* aluminum nitride (AlN) in No. 186, mode I cleavage on (01-12), wurtzite structure, a corrugated cut whose sides interlock by 0.61 Å, with N outermost on both sides: r²SCAN longitudinal elastic stiffness along the plane's normal 376 GPa